First-principles data

crystal & symmetry & theory & remark & dilute-limit residual resistivity increase per at.% of excess Ti, off-stoichiometry accommodated by Ti antisites on the Si sublattice [μΩ cm] & ρ0 per at.% of excess Si, dilute limit, excess accommodated by Si interstitials [μΩ cm] \\
\hline
Ti5Si3 & P63/mcm & PBEsol + defect scattering theory & not checked against measurements; only the initial slope, as a whole at.% may add far less & 86.5 & 72.0 \\